We ran r²SCAN+D3(BJ) on an atomically thin sheet of WMoS2Se2 (Cm) (3 layers thick) and found that its CBM depth below vacuum is 4.13 eV. We ran DFT (PBEsol) on a Sc2AlN3(001) slab (Immm) (18.3 Å slab) and found that its CBM depth below vacuum is 2.80 eV.